{"compound": "trigonal HgMgTe2", "space_group": "P3m1", "method": "SG4", "me* [m_e]": 0.04}